When NaGaSe2 (I-42d) is calculated with GGA-PBEsol, the lowest optical phonon frequency at Γ (imaginary shown as negative) is 50.56 cm^-1, the average ε∞ is 5.634 and the zero-frequency electronic refractive index (directional average) is 2.374.
We ran GFN1-xTB (tight binding) on GaAl4P5 (I-4) and found that its lowest optical phonon frequency at Γ (imaginary shown as negative) is 117.0 cm^-1.
When BeMg3Te4 (Cm) (under uniaxial strain of -1.5% in the [010] direction) is calculated with r²SCAN, the lowest optical phonon frequency at Γ (imaginary shown as negative) is 42.10 cm^-1, the average ε∞ is 5.452 and the zero-frequency electronic refractive index (directional average) is 2.335.
We ran GGA-PBEsol on Al6MoWCo4 (I4/mmm) (lattice fixed to that of Ti6MoWCo4) and found that its lowest optical phonon frequency at Γ (imaginary shown as negative) is -109.8 cm^-1.